V [#229] / SOGGA / density of states within about 0.4 eV of the Fermi level: 1.635 states/eV per atom
ordered AuIn0.5Al1.5 [#115], neutral Au_In center, 24-atom cell / rev-vdW-DF2 / density of states within about 0.4 eV of the Fermi level: 0.318 states/eV per atom
Sc3CoAu2 [#123] / LDA / density of states within about 0.4 eV of the Fermi level: 0.814 states/eV per atom / largest spin moment on one atom: 0.001 μB
L12 Fe3Pt [Pm-3m], Mg substituting for Pt, 1 in 8 / GAM / density of states within about 0.4 eV of the Fermi level: 0.978 states/eV per atom / spin polarisation near the Fermi level: -75.56 % / net spin moment of the cell: 72.79 μB / largest spin moment on one atom: 2.962 μB
Ba2SrMgO [#123] / HSE06 / density of states within about 0.4 eV of the Fermi level: 0.657 states/eV per atom
Mo4Co4GeSi3 [#5], As_Si center (site 1 of 2), 1 in 9 / PBEsol / density of states within about 0.4 eV of the Fermi level: 0.706 states/eV per atom
CoAuAgSn2 [#156], neutral v_Au center, 30-atom cell / r²SCAN (remark: doubtful) / density of states within about 0.4 eV of the Fermi level: 0.435 states/eV per atom / spin polarisation near the Fermi level: -9.17 % / net spin moment of the cell: 1.608 μB / largest spin moment on one atom: 0.933 μB
ZrHg [#123] / PBEsol / density of states within about 0.4 eV of the Fermi level: 0.931 states/eV per atom
MgHfRhGa [#216], neutral v_Ga center, 32-atom cell / HSE06 / density of states within about 0.4 eV of the Fermi level: 0.408 states/eV per atom
Al3N2P [I-4m2], Se substituting for P, 1 in 9 / PBEsol / density of states within about 0.4 eV of the Fermi level: 0.077 states/eV per atom
ordered ScAs0.5Sb0.5 [#194] / BLYP (remark: doubtful) / density of states within about 0.4 eV of the Fermi level: 0.259 states/eV per atom
B2 TiRu [Pm-3m], Hf substituting for Ru, 1 in 16 / r²SCAN+D3(BJ)-ATM+SOC / density of states within about 0.4 eV of the Fermi level: 0.442 states/eV per atom